* Mg_Zn + V_O complex at the (21-30)-plane 180° domain wall in wurtzite ZnO, array of kinks spaced 2.5 cells apart on an IDB*, wall moves as the kinks move, defect of charge 0 with its members at (0.333, 0.667, 0) and (-0.333, 0.333, 0) of the non-polar parent cell, wall area 89 Å²/defect: PBEsol on r2SCAN+rVV10 geometries (remark: not checked against measurements) trapping energy of the defect at the domain wall, positive if attractive 0.171 eV, abs(ΔE) between the two domains 0.000 eV
* lanthanum replacing zirconium paired with a vacancy of oxygen at the 180-degree domain wall on (100) in polar orthorhombic (Pca21) ZrO<sub>2</sub>, tetragonal pattern reversed, polar layers in register, charge +1, defect at (0, 0, 0) and (-0.25, -0.25, 0.25) in the non-polar parent cell, 3-fold O site, one defect per 51 Å² of wall: r2SCAN+rVV10 (remark: not checked against measurements; a lower state, in which the wall leaves or distant rows reverse, isn't counted; the wall slides freely from some places; the wall is held partway through a step, so it depends on the defects' spacing; uncorrected for its images' field, which can attract the wall) trapping energy of the defect at the domain wall, positive if attractive 0.989 eV
* substitutional N on the O site at the 180° domain wall lying in the (21-30) plane of wurtzite ZnO, IDB* structure, kink-kink separation 2.5 cells, kink-mediated wall motion using the existing kinks, defect charge state q = -1, areal density 1/(89 Å²) on the wall: r2SCAN+rVV10 (remark: not checked against measurements; uncorrected for its images' field, which can attract the wall) trapping energy of the defect at the domain wall, positive if attractive 0.034 eV, abs(ΔE) between the two domains 0.000 eV
* substitutional Cd on the Zn site at the 180° domain wall lying in the (21-30) plane of wurtzite ZnO, IDB* structure, kink-kink separation 2.5 cells, kink-mediated wall motion using the existing kinks, defect charge state q = 0, areal density 1/(89 Å²) on the wall: HSE06 on r2SCAN+rVV10 geometries (remark: not checked against measurements) trapping energy of the defect at the domain wall, positive if attractive 0.010 eV, abs(ΔE) between the two domains 0.001 eV